Calculated properties

CsNdTe2 (R-3m) / r2SCAN+rVV10 shifted to the HSE06 gap / no(589 nm): 2.87 / refractive index for 589 nm light polarised parallel to the c-axis: 2.62
CuMnSbO6 (P4_2nm) / r2SCAN meta-GGA / average spin moment per Cu atom including induced moments: 1.81 μB / average spin moment per Mn atom including induced moments: 2.96 μB
ScMg2Ni9 (R-3m) / r2SCAN meta-GGA / shear modulus: 74.4 GPa / elastic modulus (E): 192 GPa / Poisson's ratio: 0.29 / volumetric mass density: 6.82 g/cm^3 / bulk modulus −V(∂P/∂V): 155 GPa / Ranganathan–Ostoja-Starzewski anisotropy index: 0.22
Cu2ZnAlTe4 (I-42m) / r2SCAN+rVV10 / K0: 58 GPa